At the DFT (PBEsol) level, ordered In0.5Ga0.5P0.5Sb0.5 (No. 156) (+1% (0001) biaxial strain, out-of-plane dimension fixed) shows a total energy per atom referenced to zero strain of 2.244 meV/atom and an average in-plane stress (σxx + σyy)/2 (tensile > 0) of 1.383 GPa.
At the DFT (PBEsol) level, Co2Pd2Mn (R3m) (+2.4% biaxial strain in the (0001) plane, other dimensions held) (remark: doubtful) shows a net spin moment of 1.54 μB per atom.